Formula, Space group, Method, Debye temperature (elastic) [K]
Hf4RhPd, Cmmm, DFT (PBEsol), 275.0
ordered AlAs0.125P0.375Sb0.5, R-3m, PET-MAD-S 1.6 (machine-learned potential), 348.3
Ag7AuAl2Sb, Cm, DFT (r2SCAN), 206.6
ordered Cs0.25Rb0.75AuO, Imm2, hybrid DFT (HSE06), 145.0